Relaxed structures from a DFT study of interstitial H at the (011) twin boundary in monoclinic HfO2

They can include metastable forms and reference structures, such as a clean host or a free molecule. Learned potentials proposed many of the starting structures, and made any amorphous part.

A periodic cell (HHf80O160, charge +1), relaxed in r2SCAN:
241
Lattice="-3.3708 10.3634 -10.4455 3.3708 10.3634 10.4455 14.469 0 5.2227" pbc="T T T"
O -1.823 10.751 -9.083
O 0.486 10.273 -8.154
Hf -1.089 11.398 -7.177
Hf 1.12 8.796 -6.741
O 2.846 9.883 -6.467
O -0.451 7.685 -5.761
O -0.448 12.866 -5.761
O 5.156 10.338 -5.531
O 0.057 10.359 -5.541
O 1.856 8.158 -4.837
O 1.864 13.332 -4.835
Hf 3.583 9.228 -4.558
Hf 8.696 9.229 -4.57
Hf 0.688 6.643 -4.13
Hf 0.694 11.827 -4.121
Hf 5.79 11.793 -4.096
O 2.411 5.569 -3.86
O 2.419 10.746 -3.848
O 7.523 10.733 -3.842
O 9.34 7.763 -3.162
O -0.89 7.763 -3.147
O 4.228 7.759 -3.148
O -0.884 12.941 -3.147
O 4.229 12.938 -3.133
O 9.345 12.941 -3.145
O -0.388 5.086 -2.925
O -0.382 10.271 -2.928
O 4.723 10.265 -2.917
O 9.841 10.278 -2.936
O -0.392 15.452 -2.924
O 4.718 15.451 -2.905
O 1.422 7.282 -2.224
O 6.536 7.282 -2.23
O 11.643 7.283 -2.214
O 1.425 12.466 -2.216
O 6.534 12.456 -2.206
O 11.653 12.467 -2.223
O 1.421 17.646 -2.22
Hf 3.149 6.21 -1.955
Hf 8.257 6.213 -1.965
Hf 3.147 11.388 -1.94
Hf 8.264 11.392 -1.946
Hf 3.146 16.569 -1.94
Hf 0.259 3.611 -1.514
Hf 0.255 8.8 -1.512
Hf 5.368 8.793 -1.51
Hf 10.49 8.827 -1.545
Hf 0.249 13.98 -1.51
Hf 5.365 13.979 -1.5
Hf 10.484 13.981 -1.51
O 7.075 4.679 -1.278
O 12.222 9.88 -1.253
O 1.989 4.69 -1.246
O 1.982 9.869 -1.239
O 7.092 9.872 -1.238
O 1.975 15.055 -1.236
O 7.094 15.053 -1.239
O 8.927 7.696 -0.573
O 3.78 2.491 -0.546
O 3.804 7.668 -0.531
O 3.791 12.856 -0.527
O 8.909 12.863 -0.536
O 3.792 18.042 -0.535
O 4.309 5.16 -0.315
O 9.367 5.171 -0.274
O 4.291 10.341 -0.309
O 9.406 10.354 -0.321
O 4.284 15.53 -0.305
O 9.403 15.535 -0.317
O 6.084 2.953 0.348
O 0.991 2.979 0.389
O 6.125 8.125 0.386
O 0.99 8.154 0.389
O 11.229 8.2 0.382
O 0.983 13.336 0.394
O 6.101 13.339 0.401
O 11.216 13.343 0.394
O 0.982 18.518 0.393
O 6.097 18.529 0.393
Hf 7.768 3.996 0.58
Hf 2.718 4.051 0.659
Hf 2.716 9.23 0.664
Hf 7.831 9.24 0.659
Hf 12.97 9.253 0.659
Hf 2.71 14.413 0.667
Hf 7.83 14.415 0.663
Hf 12.943 14.417 0.665
Hf 2.709 19.59 0.659
Hf 10.078 6.707 0.996
Hf 4.91 1.443 1.093
Hf 4.944 6.629 1.093
Hf 4.927 11.824 1.1
Hf 10.047 11.826 1.096
Hf 4.93 17.005 1.098
Hf 10.042 17.007 1.098
O 11.783 5.594 1.348
O 6.75 5.541 1.414
O 1.554 5.566 1.369
O 1.541 10.746 1.368
O 6.652 10.739 1.37
O 11.782 10.758 1.359
O 1.538 15.929 1.374
O 6.659 15.936 1.365
O 11.77 15.933 1.366
O 8.496 7.757 2.049
O 3.358 2.58 2.07
O 8.489 2.684 2.089
O 3.379 7.751 2.064
O 3.353 12.941 2.078
O 8.471 12.941 2.074
O 3.353 18.125 2.076
O 8.471 18.139 2.074
O 3.872 5.088 2.294
O 3.845 10.27 2.299
O 8.966 10.273 2.293
O 3.848 15.455 2.3
O 8.964 15.455 2.294
O 9.175 5.237 2.501
O 5.672 2.119 2.985
O 10.779 2.072 3.015
H 9.823 5.785 3.04
O 10.748 7.219 3.016
O 5.661 7.285 3.002
O 5.661 12.461 3.004
O 10.776 12.455 3.006
O 10.774 17.646 3.002
O 5.665 17.65 3.001
Hf 7.374 1.021 3.277
Hf 2.284 6.206 3.272
Hf 7.334 6.231 3.325
Hf 12.536 6.203 3.272
Hf 2.273 11.391 3.272
Hf 7.389 11.39 3.27
Hf 12.506 11.389 3.269
Hf 2.277 16.573 3.273
Hf 7.392 16.572 3.269
Hf 12.5 16.569 3.272
Hf 4.49 3.614 3.714
Hf 4.482 8.813 3.714
Hf 9.603 8.805 3.704
Hf 4.489 13.98 3.706
Hf 9.606 13.979 3.705
Hf 9.605 19.167 3.707
Hf 9.634 3.525 3.789
O 6.216 4.697 4.002
O 11.335 4.689 3.995
O 11.343 9.845 3.956
O 6.22 9.87 3.979
O 11.335 15.048 3.975
O 6.218 15.057 3.974
O 11.337 20.235 3.973
O 8.034 2.472 4.71
O 13.152 2.497 4.685
O 2.919 7.684 4.681
O 8.033 7.682 4.683
O 13.151 7.671 4.682
O 2.913 12.863 4.685
O 8.031 12.857 4.682
O 13.145 12.857 4.685
O 8.03 18.042 4.683
O 13.148 18.04 4.68
O 3.42 5.172 4.908
O 8.517 5.157 4.948
O 13.651 5.166 4.908
O 8.532 10.341 4.9
O 13.639 10.346 4.904
O 3.415 10.351 4.905
O 3.41 15.535 4.907
O 8.528 15.531 4.901
O 13.638 15.529 4.914
O 10.364 2.94 5.638
O 5.233 8.148 5.608
O 10.341 8.147 5.606
O 5.224 13.34 5.61
O 10.338 13.339 5.611
O 10.34 18.519 5.605
Hf 6.954 4.049 5.912
Hf 12.09 4.054 5.899
Hf 6.952 9.233 5.886
Hf 12.068 9.22 5.879
Hf 6.95 14.415 5.872
Hf 12.065 14.409 5.883
Hf 14.29 1.461 6.317
Hf 4.056 6.641 6.324
Hf 9.173 6.636 6.338
Hf 14.294 6.642 6.324
Hf 4.054 11.826 6.316
Hf 9.17 11.819 6.31
Hf 14.281 11.819 6.317
Hf 9.169 17.005 6.309
Hf 14.282 17.001 6.319
O 5.782 5.561 6.602
O 10.897 5.553 6.601
O 5.779 10.744 6.587
O 10.898 10.742 6.575
O 10.901 15.936 6.58
O 2.484 7.759 7.293
O 7.598 7.758 7.298
O 12.715 7.754 7.293
O 2.481 12.942 7.297
O 7.59 12.938 7.286
O 12.71 12.94 7.295
O 13.215 5.088 7.519
O 2.98 10.267 7.514
O 8.09 10.269 7.515
O 13.203 10.265 7.515
O 8.086 15.452 7.507
O 13.2 15.453 7.535
O 9.909 7.281 8.231
O 15.028 7.285 8.223
O 4.789 12.459 8.221
O 9.903 12.46 8.21
O 15.013 12.464 8.227
Hf 11.637 6.205 8.501
Hf 6.512 11.379 8.49
Hf 11.631 11.38 8.481
Hf 3.62 8.792 8.929
Hf 8.734 8.797 8.931
Hf 13.849 8.798 8.93
Hf 8.702 13.966 8.892
Hf 13.852 13.975 8.93
O 15.583 4.693 9.202
O 5.347 9.867 9.2
O 10.461 9.873 9.197
O 15.575 9.874 9.201
O 15.567 15.058 9.203
O 12.275 7.683 9.907
O 12.269 12.853 9.901
O 7.654 10.346 10.126
O 12.773 10.355 10.131
O 14.582 8.16 10.835
O 14.576 13.347 10.842
Hf 11.197 9.237 11.102
Hf 16.307 9.231 11.104
Hf 16.308 14.417 11.105
Hf 13.416 11.825 11.546
O 10.032 10.767 11.808
O 15.14 10.756 11.807
O 12.327 10.301 12.745
Hf 15.895 11.379 13.719
O 17.016 10.35 15.349

A periodic cell (HHf80O160, charge +1), relaxed in r2SCAN:
241
Lattice="-3.3708 10.3634 -10.4455 3.3708 10.3634 10.4455 14.469 0 5.2227" pbc="T T T"
O -1.847 10.727 -9.106
O 0.461 10.248 -8.179
Hf -1.112 11.367 -7.204
Hf 1.105 8.778 -6.767
O 2.829 9.856 -6.494
O -0.471 7.661 -5.791
O -0.472 12.836 -5.788
O 0.025 10.328 -5.567
O 5.14 10.329 -5.573
O 1.842 8.131 -4.866
O 1.843 13.308 -4.869
Hf 3.566 9.21 -4.595
Hf 8.678 9.213 -4.591
Hf 0.669 6.622 -4.157
Hf 0.666 11.801 -4.158
Hf 5.783 11.803 -4.166
O 2.389 5.534 -3.878
O 2.392 10.724 -3.882
O 7.505 10.725 -3.883
O -0.906 7.74 -3.183
O 4.208 7.74 -3.179
O 9.319 7.743 -3.172
O -0.906 12.92 -3.175
O 4.213 12.927 -3.194
O 9.322 12.923 -3.185
O -0.413 5.07 -2.956
O -0.415 10.252 -2.957
O 4.705 10.253 -2.964
O 9.814 10.253 -2.954
O 4.709 15.446 -2.97
O -0.413 15.425 -2.941
O 1.406 7.265 -2.255
O 6.518 7.276 -2.253
O 1.406 12.449 -2.252
O 11.631 12.445 -2.254
O 6.519 12.457 -2.264
O 11.626 7.261 -2.243
O 1.4 17.617 -2.229
Hf 3.129 6.182 -1.986
Hf 8.24 6.191 -1.98
Hf 3.134 11.376 -1.995
Hf 8.244 11.375 -1.986
Hf 3.133 16.558 -1.975
Hf 0.222 8.774 -1.56
Hf 5.348 8.786 -1.55
Hf 5.364 13.995 -1.588
Hf 10.459 13.956 -1.553
Hf 0.234 3.597 -1.547
Hf 10.456 8.781 -1.542
Hf 0.231 13.953 -1.535
O 1.959 4.674 -1.27
O 7.07 4.68 -1.269
O 1.955 9.852 -1.281
O 7.059 9.874 -1.257
O 12.181 9.856 -1.272
O 1.95 15.045 -1.257
O 7.089 15.058 -1.283
O 3.774 2.481 -0.568
O 3.772 7.665 -0.568
O 8.873 7.665 -0.561
O 8.888 12.847 -0.575
O 3.786 12.891 -0.601
O 3.777 18.029 -0.565
O 4.256 10.374 -0.36
O 4.275 15.523 -0.353
O 4.267 5.155 -0.342
O 9.385 5.151 -0.348
O 9.369 10.333 -0.34
O 9.397 15.522 -0.348
O 0.969 8.132 0.349
O 6.124 13.344 0.312
O 0.97 2.952 0.356
O 6.083 2.954 0.358
O 6.064 8.14 0.367
O 11.188 8.141 0.361
O 0.984 13.297 0.371
O 11.188 13.318 0.359
O 0.966 18.503 0.37
O 6.092 18.495 0.355
Hf 2.695 4.026 0.63
Hf 7.805 4.031 0.631
Hf 2.692 9.171 0.578
Hf 7.802 9.205 0.63
Hf 12.918 9.214 0.628
Hf 2.684 14.418 0.625
Hf 7.847 14.419 0.626
Hf 12.915 14.385 0.633
Hf 2.696 19.575 0.634
Hf 4.919 11.943 0.976
Hf 4.912 1.439 1.068
Hf 4.905 6.612 1.079
Hf 10.023 6.625 1.067
Hf 10.021 11.805 1.065
Hf 4.919 16.989 1.066
Hf 10.034 16.991 1.071
O 1.521 5.542 1.341
O 6.634 5.548 1.343
O 11.751 5.552 1.334
O 11.743 10.725 1.342
O 1.517 15.913 1.343
O 6.641 15.901 1.341
O 11.759 15.912 1.342
O 1.628 10.718 1.383
O 6.529 10.662 1.38
O 3.337 2.557 2.044
O 8.452 2.559 2.039
O 8.447 7.743 2.045
H 5.057 10.033 1.993
O 3.343 12.893 2.024
O 8.439 12.918 2.035
O 3.34 18.097 2.044
O 8.455 18.104 2.042
O 3.324 7.743 2.074
O 4.079 10.161 2.211
O 3.829 5.069 2.271
O 8.947 5.069 2.262
O 8.903 10.261 2.261
O 3.829 15.421 2.261
O 8.956 15.433 2.265
O 5.659 12.491 2.918
O 5.648 2.083 2.968
O 10.761 2.08 2.97
O 5.65 7.25 2.987
O 10.755 7.267 2.971
O 10.756 12.443 2.969
O 5.651 17.629 2.967
O 10.759 17.624 2.978
Hf 7.372 1.005 3.239
Hf 2.248 6.173 3.245
Hf 7.388 6.179 3.246
Hf 12.483 6.188 3.241
Hf 12.485 11.372 3.241
Hf 2.259 16.555 3.245
Hf 7.377 16.554 3.242
Hf 2.234 11.399 3.27
Hf 7.355 11.373 3.253
Hf 12.48 16.551 3.256
Hf 4.472 3.591 3.68
Hf 9.591 3.594 3.674
Hf 9.587 8.783 3.677
Hf 4.484 13.971 3.682
Hf 9.588 13.957 3.679
Hf 9.589 19.145 3.679
Hf 4.478 8.675 3.799
O 11.317 4.672 3.944
O 11.318 9.859 3.95
O 11.318 20.217 3.947
O 6.199 4.675 3.951
O 6.173 9.857 3.982
O 11.318 15.028 3.955
O 6.198 15.05 3.962
O 8.018 2.478 4.647
O 13.131 2.479 4.65
O 2.89 7.625 4.703
O 8.017 7.664 4.655
O 13.129 7.662 4.651
O 2.907 12.848 4.652
O 8.014 12.839 4.653
O 13.141 12.831 4.665
O 8.016 18.022 4.654
O 13.126 18.02 4.667
O 3.395 5.133 4.887
O 8.512 5.151 4.872
O 13.624 5.15 4.875
O 3.399 10.322 4.854
O 8.506 10.332 4.879
O 13.643 10.328 4.885
O 3.398 15.514 4.878
O 8.513 15.51 4.878
O 13.624 15.506 4.889
O 10.325 2.957 5.578
O 5.226 8.094 5.625
O 10.325 8.146 5.575
O 5.225 13.298 5.566
O 10.329 13.313 5.581
O 10.324 18.501 5.582
Hf 6.934 4.03 5.844
Hf 12.051 4.031 5.848
Hf 6.956 9.217 5.871
Hf 12.055 9.213 5.851
Hf 6.943 14.394 5.856
Hf 12.054 14.391 5.859
Hf 14.268 1.438 6.288
Hf 4.02 6.581 6.335
Hf 9.16 6.627 6.284
Hf 14.263 6.614 6.288
Hf 4.046 11.799 6.292
Hf 9.16 11.805 6.293
Hf 14.288 11.785 6.294
Hf 9.153 16.987 6.289
Hf 14.26 16.99 6.296
O 5.756 5.524 6.583
O 10.885 5.553 6.551
O 5.762 10.711 6.574
O 10.89 10.728 6.564
O 10.878 15.907 6.564
O 2.462 7.74 7.289
O 7.583 7.74 7.271
O 12.699 7.746 7.261
O 2.472 12.921 7.26
O 7.586 12.918 7.266
O 12.734 12.913 7.262
O 13.191 5.071 7.484
O 2.965 10.25 7.484
O 8.081 10.252 7.49
O 13.211 10.252 7.487
O 8.076 15.432 7.489
O 13.183 15.433 7.495
O 9.898 7.275 8.183
O 15 7.259 8.197
O 4.781 12.45 8.185
O 15.013 12.424 8.228
O 9.902 12.454 8.19
Hf 11.625 6.202 8.456
Hf 6.503 11.368 8.47
Hf 11.623 11.369 8.465
Hf 3.602 8.779 8.912
Hf 8.724 8.78 8.905
Hf 13.836 8.779 8.902
Hf 8.719 13.959 8.902
Hf 13.825 13.975 8.911
O 15.555 4.663 9.174
O 15.573 9.847 9.174
O 5.329 9.856 9.178
O 10.449 9.861 9.174
O 15.562 15.029 9.169
O 12.266 7.666 9.875
O 12.258 12.847 9.873
O 7.641 10.332 10.1
O 12.76 10.335 10.097
O 14.568 8.145 10.813
O 14.565 13.325 10.809
Hf 11.186 9.215 11.076
Hf 16.288 9.213 11.093
Hf 16.292 14.4 11.081
Hf 13.394 11.807 11.512
O 10.008 10.724 11.783
O 15.126 10.734 11.779
O 12.32 10.252 12.708
Hf 15.859 11.371 13.688
O 16.994 10.33 15.323

A periodic cell (HHf80O160, charge +1), relaxed in r2SCAN:
241
Lattice="-3.3708 10.3634 -10.4455 3.3708 10.3634 10.4455 14.469 0 5.2227" pbc="T T T"
Hf -2.472 10.571 -8.933
O -0.743 9.502 -8.674
O -1.732 11.228 -7.038
O 3.386 11.207 -7.037
Hf -0.012 10.13 -6.768
Hf 5.114 10.129 -6.757
O -1.185 8.623 -6.062
O 3.931 8.621 -6.059
O -1.198 13.815 -6.066
O 0.631 6.425 -5.355
O 0.631 11.614 -5.368
O 5.746 11.607 -5.352
O 1.124 9.098 -5.135
O 6.242 9.096 -5.129
O 1.123 14.286 -5.137
O 2.942 6.897 -4.432
O 2.936 12.082 -4.438
O 8.053 12.084 -4.424
Hf -0.449 7.976 -4.16
Hf 4.667 7.975 -4.158
Hf -0.448 13.155 -4.156
Hf 4.665 13.157 -4.154
Hf 1.767 5.386 -3.725
Hf 1.77 10.566 -3.724
Hf 6.881 10.566 -3.715
Hf 1.776 15.749 -3.703
O 3.491 9.486 -3.446
O 8.609 9.492 -3.445
O 3.495 14.669 -3.442
O 0.194 11.684 -2.75
O 0.193 6.504 -2.743
O 5.311 6.504 -2.747
O 5.304 11.684 -2.743
O 10.419 11.692 -2.732
O 0.199 16.87 -2.738
O 0.691 3.835 -2.515
O 0.69 9.014 -2.525
O 5.801 9.015 -2.518
O 10.923 9.023 -2.52
O 0.692 14.194 -2.523
O 5.806 14.194 -2.521
O 2.509 6.037 -1.83
O 7.617 6.025 -1.814
O 2.503 11.21 -1.822
O 7.614 11.207 -1.812
O 2.508 16.392 -1.809
Hf 4.235 4.959 -1.561
Hf 4.226 10.131 -1.544
Hf 9.338 10.128 -1.542
Hf 4.235 15.312 -1.538
Hf 1.34 2.375 -1.107
Hf 1.331 7.545 -1.123
Hf 6.445 7.541 -1.111
Hf 11.559 7.542 -1.109
Hf 1.335 12.723 -1.108
Hf 6.439 12.719 -1.107
Hf 11.533 12.711 -1.075
Hf 1.332 17.907 -1.103
O 3.072 3.451 -0.818
O 3.047 8.62 -0.827
O 8.169 8.616 -0.836
O 3.06 13.799 -0.834
O 8.172 13.791 -0.835
O 4.872 6.417 -0.133
O 9.985 6.424 -0.131
O 4.871 11.6 -0.133
O 9.977 11.596 -0.119
O 4.875 16.789 -0.131
O 0.248 3.944 0.096
O 5.394 3.912 0.079
O 0.251 9.093 0.089
O 5.359 9.087 0.094
O 10.479 9.091 0.091
O 0.257 14.276 0.091
O 5.368 14.275 0.092
O 10.474 14.268 0.098
O 0.258 19.468 0.096
O 2.083 1.755 0.826
O 2.083 6.839 0.773
O 7.177 6.9 0.797
O 12.296 6.898 0.793
O 2.073 12.073 0.793
O 7.174 12.08 0.8
O 12.295 12.077 0.799
O 2.069 17.268 0.8
O 7.186 17.263 0.796
Hf 3.914 2.708 1.001
Hf 8.911 2.792 1.069
Hf 3.792 7.971 1.065
Hf 8.907 7.977 1.067
Hf 3.795 13.156 1.069
Hf 8.898 13.153 1.08
Hf 3.797 18.338 1.067
Hf 6.015 5.391 1.5
Hf 11.12 5.387 1.5
Hf 0.779 5.479 1.478
Hf 0.896 10.567 1.503
Hf 6.007 10.563 1.503
Hf 11.119 10.559 1.512
Hf 0.899 15.749 1.505
Hf 6.01 15.748 1.505
Hf 11.126 15.743 1.507
O 2.482 4.162 1.809
O 7.726 4.3 1.777
O 12.847 4.307 1.778
O 2.609 9.464 1.783
O 7.733 9.488 1.775
O 12.848 9.488 1.776
O 2.623 14.67 1.775
O 7.736 14.673 1.776
O 12.853 14.668 1.775
H 1.889 3.425 2.04
O 4.463 1.302 2.466
O 9.553 1.321 2.482
O 4.401 6.469 2.473
O 9.542 6.502 2.478
O 4.433 11.676 2.479
O 9.546 11.683 2.486
O 4.437 16.865 2.479
O 9.556 16.864 2.478
O 4.861 3.831 2.67
O 10.04 3.834 2.704
O 4.926 8.995 2.7
O 10.042 9.013 2.701
O 4.932 14.192 2.703
O 10.046 14.195 2.704
O 4.936 19.373 2.7
O 10.053 19.376 2.707
O 1.636 6.044 3.366
O 6.728 6.021 3.404
O 11.854 6.032 3.404
O 1.636 11.209 3.404
O 6.739 11.202 3.409
O 11.86 11.212 3.406
O 1.634 16.391 3.408
O 6.748 16.391 3.406
O 11.866 16.392 3.404
Hf 3.369 4.979 3.734
Hf 8.469 4.951 3.678
Hf 13.575 4.951 3.667
Hf 3.358 10.132 3.679
Hf 8.468 10.135 3.678
Hf 13.587 10.138 3.674
Hf 3.358 15.313 3.678
Hf 8.473 15.316 3.68
Hf 13.589 15.314 3.681
Hf 5.578 2.355 4.108
Hf 10.686 2.361 4.115
Hf 5.578 7.547 4.12
Hf 10.678 7.542 4.112
Hf 5.573 12.722 4.115
Hf 10.689 12.726 4.116
Hf 5.577 17.902 4.114
Hf 10.695 17.905 4.116
O 7.289 3.444 4.385
O 12.414 3.437 4.389
O 2.186 8.625 4.401
O 7.297 8.614 4.386
O 12.398 8.634 4.387
O 2.187 13.8 4.389
O 7.3 13.798 4.384
O 12.416 13.802 4.387
O 12.42 18.986 4.39
O 14.25 1.257 5.1
O 3.997 6.426 5.101
O 9.107 6.423 5.089
O 14.2 6.452 5.085
O 4 11.602 5.094
O 9.113 11.606 5.09
O 14.229 11.606 5.089
O 9.119 16.79 5.089
O 14.231 16.789 5.094
O 9.605 3.914 5.314
O 4.497 9.093 5.319
O 9.603 9.095 5.312
O 4.495 14.274 5.315
O 9.609 14.278 5.311
O 6.308 6.899 6.02
O 11.412 6.906 6.018
O 6.31 12.079 6.019
O 11.421 12.086 6.021
O 11.429 17.265 6.019
Hf 13.144 2.793 6.29
Hf 2.923 7.985 6.304
Hf 8.039 7.972 6.291
Hf 13.118 8.013 6.282
Hf 2.923 13.156 6.289
Hf 8.037 13.158 6.285
Hf 13.152 13.159 6.29
Hf 13.154 18.342 6.291
Hf 10.25 5.384 6.727
Hf 5.136 10.571 6.729
Hf 10.243 10.572 6.719
Hf 10.258 15.75 6.721
O 11.99 4.317 7.001
O 6.862 9.488 7
O 11.971 9.506 7
O 6.863 14.668 6.997
O 11.983 14.675 6.996
O 8.682 6.501 7.702
O 13.76 6.524 7.699
O 3.57 11.689 7.709
O 8.682 11.685 7.7
O 13.794 11.685 7.702
O 13.794 16.872 7.705
O 14.31 3.836 7.924
O 4.063 9.02 7.932
O 9.175 9.011 7.921
O 14.284 9.016 7.926
O 9.178 14.196 7.917
O 14.29 14.197 7.926
O 10.986 6.019 8.636
O 5.882 11.222 8.641
O 10.992 11.205 8.627
Hf 12.702 4.941 8.915
Hf 7.6 10.119 8.888
Hf 12.721 10.134 8.906
Hf 12.721 15.32 8.898
Hf 9.821 7.541 9.339
Hf 14.937 7.55 9.347
Hf 9.849 12.726 9.312
Hf 14.932 12.724 9.337
O 6.432 8.618 9.609
O 11.549 8.616 9.609
O 11.556 13.796 9.603
O 13.365 6.417 10.311
O 8.256 11.602 10.301
O 13.357 11.603 10.317
O 8.743 9.096 10.532
O 13.859 9.092 10.541
O 13.852 14.276 10.539
O 15.676 6.89 11.235
O 10.548 12.082 11.236
O 15.668 12.078 11.241
Hf 12.289 7.965 11.512
Hf 9.414 10.538 11.954
Hf 14.497 10.567 11.954
O 11.124 9.482 12.226
O 16.222 9.491 12.232
O 15.235 11.215 13.857
Hf 16.961 10.139 14.131

A periodic cell (HHf80O160, charge +1), relaxed in r2SCAN:
241
Lattice="-3.3708 10.3634 -10.4455 3.3708 10.3634 10.4455 14.469 0 5.2227" pbc="T T T"
Hf -2.489 10.603 -8.915
O -0.75 9.499 -8.684
O 3.384 11.231 -7.056
O -1.726 11.237 -7.041
Hf 0 10.159 -6.774
Hf 5.113 10.157 -6.772
O -1.168 8.646 -6.066
O 3.942 8.645 -6.06
O -1.174 13.826 -6.065
O 0.647 6.443 -5.356
O 0.642 11.63 -5.368
O 5.752 11.629 -5.361
O 1.14 9.12 -5.14
O 6.254 9.12 -5.138
O 1.138 14.3 -5.143
O 2.956 6.922 -4.427
O 2.951 12.103 -4.44
O 8.062 12.107 -4.43
Hf -0.432 8 -4.159
Hf 4.683 8.001 -4.156
Hf -0.434 13.175 -4.166
Hf 4.674 13.183 -4.162
Hf 1.78 5.407 -3.721
Hf 1.783 10.59 -3.726
Hf 6.887 10.595 -3.725
Hf 1.779 15.769 -3.741
O 3.508 9.514 -3.452
O 8.62 9.522 -3.452
O 3.495 14.694 -3.445
O 0.208 11.708 -2.752
O 5.319 11.713 -2.75
O 0.179 16.862 -2.756
O 0.21 6.525 -2.747
O 5.323 6.525 -2.748
O 10.424 11.718 -2.736
O 0.705 3.846 -2.522
O 0.705 9.038 -2.527
O 5.816 9.039 -2.526
O 10.922 9.046 -2.52
O 0.699 14.221 -2.529
O 5.807 14.227 -2.524
O 2.517 6.045 -1.818
O 7.634 6.051 -1.822
O 2.521 11.241 -1.825
O 7.622 11.234 -1.817
O 2.531 16.475 -1.846
Hf 4.245 4.976 -1.55
Hf 4.24 15.343 -1.553
Hf 4.242 10.158 -1.549
Hf 9.346 10.161 -1.538
Hf 1.347 2.38 -1.105
Hf 1.347 7.565 -1.113
Hf 6.458 7.565 -1.113
Hf 11.574 7.57 -1.111
Hf 1.344 12.747 -1.115
Hf 6.455 12.751 -1.115
Hf 11.567 12.755 -1.106
Hf 1.227 17.835 -1.14
O 3.076 3.448 -0.846
O 3.071 8.644 -0.842
O 8.184 8.641 -0.842
O 3.057 13.85 -0.835
O 8.181 13.826 -0.842
O 4.885 6.449 -0.139
O 10.004 6.45 -0.14
O 4.881 11.638 -0.139
O 9.994 11.631 -0.132
O 4.849 16.845 -0.145
O 0.272 3.927 0.085
O 5.384 3.94 0.082
O 0.269 9.116 0.085
O 5.38 9.122 0.085
O 10.494 9.119 0.086
O 0.262 14.298 0.086
O 5.374 14.318 0.082
O 10.49 14.3 0.083
O 0.289 19.477 0.083
O 2.084 17.27 0.749
O 2.087 1.722 0.79
O 2.082 6.922 0.789
O 7.196 6.922 0.788
O 12.314 6.921 0.787
O 2.084 12.105 0.786
O 7.187 12.111 0.791
O 12.308 12.102 0.788
O 7.176 17.293 0.786
Hf 3.807 2.821 1.06
Hf 8.933 2.821 1.071
Hf 3.806 8 1.06
Hf 8.921 7.998 1.062
Hf 3.806 13.182 1.061
Hf 8.916 13.179 1.06
Hf 3.817 18.334 1.117
Hf 0.909 5.408 1.496
Hf 6.025 5.411 1.496
Hf 11.143 5.409 1.498
Hf 0.911 10.59 1.497
Hf 6.021 10.591 1.497
Hf 11.137 10.587 1.498
Hf 0.916 15.764 1.506
Hf 6.026 15.767 1.502
Hf 11.126 15.772 1.494
O 2.634 4.327 1.766
O 7.75 4.33 1.769
O 12.868 4.328 1.772
O 2.635 9.514 1.771
O 7.748 9.516 1.766
O 12.864 9.512 1.769
O 2.633 14.689 1.784
O 7.745 14.7 1.769
O 12.846 14.68 1.769
O 4.45 1.337 2.46
O 9.564 1.343 2.476
O 4.45 6.526 2.472
O 9.567 6.524 2.471
O 4.448 11.711 2.476
O 9.561 11.708 2.472
O 4.446 16.888 2.484
O 9.555 16.891 2.471
O 4.942 3.852 2.692
O 10.061 3.854 2.699
O 4.943 9.04 2.697
O 10.057 9.036 2.694
O 4.945 14.221 2.701
O 10.051 14.218 2.694
O 4.942 19.391 2.691
O 10.053 19.4 2.696
O 11.877 6.049 3.401
O 1.646 6.053 3.397
O 6.761 6.054 3.395
O 1.647 11.236 3.4
O 6.758 11.234 3.401
O 11.869 11.228 3.403
O 1.655 16.424 3.395
O 6.756 16.414 3.402
O 11.86 16.408 3.401
Hf 3.37 4.974 3.668
Hf 8.485 4.975 3.669
Hf 13.601 4.971 3.673
Hf 3.371 10.158 3.671
Hf 8.485 10.156 3.667
Hf 13.6 10.155 3.672
Hf 3.371 15.329 3.686
Hf 8.487 15.342 3.673
Hf 13.566 15.301 3.664
Hf 5.589 2.384 4.104
Hf 10.699 2.384 4.113
Hf 5.586 7.564 4.102
Hf 10.706 7.564 4.104
Hf 5.584 12.742 4.111
Hf 10.691 12.742 4.101
Hf 5.595 17.928 4.125
Hf 10.698 17.93 4.109
O 7.31 3.464 4.382
O 12.427 3.459 4.383
O 2.197 8.644 4.383
O 7.31 8.645 4.379
O 12.431 8.639 4.378
O 2.2 13.823 4.392
O 7.31 13.825 4.382
O 12.419 13.807 4.382
O 12.438 18.997 4.383
O 14.238 1.259 5.096
O 4.012 6.447 5.084
O 9.13 6.447 5.081
O 14.242 6.442 5.087
O 4.018 11.624 5.091
O 9.13 11.628 5.082
O 14.242 11.629 5.085
O 9.13 16.813 5.084
O 14.208 16.79 5.081
O 9.62 3.936 5.309
O 4.51 9.116 5.313
O 9.626 9.118 5.299
O 4.511 14.293 5.315
O 9.623 14.303 5.303
O 6.328 6.913 5.997
O 11.436 6.926 6.013
O 6.33 12.091 6.023
O 11.441 12.109 6.009
O 11.434 17.295 6.018
Hf 13.157 2.822 6.285
Hf 2.925 7.999 6.272
Hf 8.054 7.991 6.266
Hf 13.169 7.994 6.28
Hf 2.94 13.174 6.291
Hf 8.048 13.195 6.27
Hf 13.169 13.18 6.289
Hf 13.15 18.373 6.297
Hf 10.264 5.41 6.716
Hf 5.159 10.576 6.721
Hf 10.297 10.587 6.694
Hf 10.269 15.773 6.721
O 11.988 4.335 6.992
O 6.891 9.499 7.011
O 12.004 9.518 6.985
O 6.88 14.695 6.992
O 11.997 14.698 6.991
O 8.691 6.533 7.694
O 13.804 6.527 7.697
O 3.599 11.693 7.705
O 8.704 11.711 7.683
O 13.805 11.71 7.699
O 13.813 16.896 7.693
O 14.298 3.859 7.919
O 4.066 9.007 7.924
O 9.213 9.039 7.906
O 14.3 9.038 7.922
O 9.191 14.218 7.914
O 14.307 14.222 7.923
O 10.996 6.05 8.625
O 10.996 11.232 8.618
O 5.902 11.196 8.653
Hf 7.732 10.242 8.829
Hf 12.726 4.974 8.894
Hf 12.73 10.159 8.897
Hf 12.737 15.348 8.895
Hf 9.834 7.56 9.328
Hf 14.938 7.563 9.327
Hf 14.945 12.746 9.336
Hf 9.862 12.775 9.336
O 11.545 8.65 9.605
O 6.3 8.789 9.638
O 11.572 13.831 9.608
H 5.709 9.524 9.878
O 13.361 6.449 10.306
O 8.282 11.648 10.294
O 13.372 11.629 10.309
O 8.68 9.12 10.497
O 13.858 9.116 10.531
O 13.872 14.301 10.534
O 15.673 6.918 11.232
O 10.576 12.106 11.236
O 15.682 12.099 11.24
Hf 12.288 8 11.506
Hf 9.397 10.595 11.936
Hf 14.505 10.589 11.943
O 11.107 9.507 12.213
O 16.233 9.513 12.216
O 15.243 11.23 13.85
Hf 16.963 10.158 14.118
